Calculated properties

Formula	Symmetry	Functional	Result
hexagonal NaZnBi	P63mc	DFT (PBEsol)	mass per unit volume 6.849 g/cm³; mean NN distance 2.890 Å; lattice parameter a 4.695 Å; c lattice constant 7.552 Å; average distance from the Bi site to its 10 nearest neighbors 3.131 Å
Ni2CuTi	I4/mmm	r2SCAN meta-GGA	mass per unit volume 8.073 g/cm³; mean NN distance 2.537 Å; lattice parameter a 3.659 Å; c lattice constant 7.030 Å; average distance from the Ti site to its 12 nearest neighbors 2.554 Å
Ga2AlP2N	Cm	r2SCAN meta-GGA	mass per unit volume 3.984 g/cm³; mean NN distance 2.080 Å; lattice parameter a 12.03 Å; cell length b 3.638 Å; c lattice constant 5.079 Å; lattice parameter β (conventional cell) 114.7 degrees
tetragonal BaY3	P4/mmm	r2SCAN meta-GGA	mass per unit volume 4.356 g/cm³; mean NN distance 3.601 Å; lattice parameter a 3.721 Å; c lattice constant 11.12 Å; average distance from the Y site to its 12 nearest neighbors 3.737 Å
CsZnInBr5Cl	P1	HSE06 hybrid DFT	mass per unit volume 3.739 g/cm³; mean NN distance 2.684 Å; lattice parameter a 6.788 Å; cell length b 6.820 Å; c lattice constant 8.202 Å; average nearest-neighbor distance around Cl (CN = 2) 2.518 Å
KZn2AlS4	I-42m	r2SCAN meta-GGA	mass per unit volume 3.055 g/cm³; mean NN distance 2.370 Å; lattice parameter a 6.166 Å; c lattice constant 9.297 Å; average distance from the K site to its 4 nearest neighbors 2.919 Å
tetragonal CaPb4Se4S	I4/m	r2SCAN meta-GGA	mass per unit volume 7.126 g/cm³; mean NN distance 2.970 Å; lattice parameter a 9.637 Å; c lattice constant 6.106 Å; average nearest-neighbor distance around S (CN = 6) 3.004 Å; average nearest-neighbor distance around Se (CN = 6) 3.062 Å
cubic YCd5	F-43m	r2SCAN meta-GGA	mass per unit volume 7.780 g/cm³; mean NN distance 3.067 Å; lattice parameter a 8.222 Å; d_avg (Cd site to first-shell neighbours) 3.123 Å